DFT results

compound; space group; theory; remark; result
Li2 Mg1 O4 Pd1; P2/m, #10; r²SCAN; -; "mean Bader basin volume (Li) 3.0 Å³; mean Bader basin volume (Mg) 4.3 Å³; mean Bader basin volume (Pd) 10.8 Å³; mean Bader basin volume (O) 13.0 Å³"
ScAgAuIn; F-43m; r²SCAN; -; "plasma frequency 4.99 eV; rms Fermi velocity 6.89 ×10⁵ m/s; resistivity times mean free path 14.3 ×10⁻¹⁶ Ω m²"
Ag1 Br6 Cs1 Pd1; P312, #149; r2SCAN+rVV10; -; "nearest neighbours (Pd–Br) 2.49 Å; nearest neighbours (Ag–Br) 2.81 Å; nearest neighbours (Cs–Br) 3.55 Å"
CuAg7; P4/mmm; r²SCAN; metallic, and in good metals electrons carry most of the heat; "bulk over shear modulus 3.58; longitudinal sound speed 3.81 km/s; transverse sound speed 1.72 km/s; mean sound speed 1.94 km/s; Debye temperature 226 K; minimum lattice thermal conductivity 0.62 W/(m K)"